Computed values

Mg6SSe5 (Cm) by r2SCAN → electron effective mass 0.23 m_e
GeS2 (Ibam) by r2SCAN+D3(BJ) → electron effective mass 0.64 m_e
Ruddlesden–Popper Li2SrNb2O7 (I4/mmm) by revPBE → electron effective mass 0.41 m_e
BaSrTi2O6 (P4/mmm), 1/1 superlattice by revPBE → electron effective mass 0.57 m_e
CuAgAl2Se4 (Pc), 2 + 2 superlattice by LDA → electron effective mass 0.10 m_e
Al2InGaP2As2 (P3m1), 3/3 superlattice by PBE → electron effective mass 0.11 m_e
LiNbO3-type LiTaO3 by PBEsol (remark: doubtful) → electron effective mass 0.93 m_e
Rb2NaAuO (P4/mmm) by revPBE → electron effective mass 0.36 m_e
Cs2Ca2Br3Cl3 (P-6m2), 1/1 superlattice by PBE → electron effective mass 0.51 m_e
HfSnO4 (P2_1/c) by PW91 → electron effective mass 0.37 m_e
Hf2SiGeO8 (Cmmm), 1/1 superlattice by PBEsol → electron effective mass 0.41 m_e
PbCdSeS (R3m) by LDA → electron effective mass 0.20 m_e
Sn4SSeTe2 (Pm) by LDA (remark: doubtful) → electron effective mass 0.21 m_e
BNbO4 (I4_1/amd) by PBEsol (remark: doubtful) → electron effective mass 3.58 m_e
Cd2SeTe (P-4m2) by WC → electron effective mass 0.04 m_e
Zn2Cd2S2TeSe (P-42_1m), 2/2 superlattice by PBE → electron effective mass 0.09 m_e
Sr2TiSnO6 (P4/mmm) by PBEsol+U (remark: doubtful) → electron effective mass 0.69 m_e
BaPbHf2O6 (P4/mmm) by vdW-DF-cx (remark: doubtful) → electron effective mass 0.84 m_e
Li3PSe4 (I-42m) by mBJ (remark: doubtful) → electron effective mass 1.45 m_e
ZrCl4 (P2/c) by LDA → electron effective mass 2.25 m_e
AlGaPAs (Pmm2), 3/3 superlattice by PBEsol → electron effective mass 0.30 m_e
PbHfN2 (Ima2) by r2SCAN → electron effective mass 0.45 m_e
PdBrCl (P2/c), 2 + 2 superlattice by GLLB-SC → electron effective mass 0.75 m_e
ZrSnS2Se2 (P2221), 2 + 2 superlattice by PBE → electron effective mass 0.59 m_e